DFT results

Zr2Zn2In intermetallic (space group #65); r2SCAN meta-GGA; V/N 18.9 Å³ per atom
CaZn2O3 (calcium zinc oxide) (space group #36); r2SCAN meta-GGA; V/N 13.3 Å³ per atom
BaRhCu2 intermetallic (space group #160); r2SCAN meta-GGA; V/N 21.8 Å³ per atom
Ba4BiAsO (space group I4mm); r2SCAN meta-GGA; V/N 35.8 Å³ per atom